First-principles data

* the reaction Co(CO)2(NO)* → Co(CO)2* + NO* on Co/Si-terminated CoSi2(110): rev-vdW-DF2 (remark: this method puts whole depositions too far uphill) reaction energy at infinite separation of the adsorbed species -0.04 eV
* gas-phase reaction between Ga(C₂H₅)₃ and atomic O yielding Ga(C₂H₄)(C₂H₅)₂ and OH by abstraction: PBE0-D3(BJ)//ωB97X-D3(BJ) ΔH_rxn at 298 K -63.5 kJ/mol
* WC (P-6m2), isolated 1.28 nm thick (0001) slab, 9 atomic layers, both faces W-terminated, with 6.8 F atoms/nm² adsorbed in an ordered layer on the top face, 300 K, current along [11-20], by projection on atomic spheres: r2SCAN relative contribution of atomic layer 6 from the top (carbon) to the ballistic conductance 0.4 %, relative contribution of atomic layer 7 from the top (tungsten) to the ballistic conductance 11.2 %, relative contribution of atomic layer 8 from the top (carbon) to the ballistic conductance 3.1 %, relative contribution of atomic layer 9 from the top (tungsten) to the ballistic conductance 30.5 %
* surface step Ru(PF₃)(ads) → Ru(ads) + PF₃(ads) on RuAl(110) with mixed Al/Ru termination: r2SCAN+rVV10//rev-vdW-DF2 (remark: this method puts whole depositions too far uphill; the slab's lower magnetic state isn't used) reaction energy at infinite separation of the adsorbed species -0.65 eV